Simulation summary

[HSE06] Cd4SeS3 (R3m), Cd vacancy, site 3a at 0 0 0 (remark: further charges may be stable): (2+/0) charge transition level above the VBM = 0.38 eV, (2+/0) charge transition level below the CBM = 1.34 eV, (0/−) charge transition level above the VBM = 0.79 eV, (0/−) charge transition level below the CBM = 0.92 eV, (−/2−) charge transition level above the VBM = 0.96 eV, (−/2−) charge transition level below the CBM = 0.75 eV
[DD-RSH-CAM] Ba2ZnMoO6 (Fm-3m), Co on Zn's site (remark: further charges may be stable): (3+/+) charge transition level above the VBM = 1.13 eV, (3+/+) charge transition level below the CBM = 3.38 eV, (+/0) charge transition level above the VBM = 2.24 eV, (+/0) charge transition level below the CBM = 2.27 eV, (0/−) charge transition level above the VBM = 4.17 eV, (0/−) charge transition level below the CBM = 0.34 eV
[HSE06] m-hafnium oxide, C on the O site neighboring C on the O site (remark: a level of C_O–C_O may be missing): (−/2−) charge transition level above the VBM = 4.26 eV, (−/2−) charge transition level below the CBM = 1.42 eV, (2−/4−) charge transition level above the VBM = 4.77 eV, (2−/4−) charge transition level below the CBM = 0.92 eV
[HSE06] hexagonal La2O3 (P-3m1), Y on La's site next to a vacancy of La (remark: the host may rearrange around Y_La–v_La(-1)): (−/3−) charge transition level above the VBM = 1.72 eV, (−/3−) charge transition level below the CBM = 3.59 eV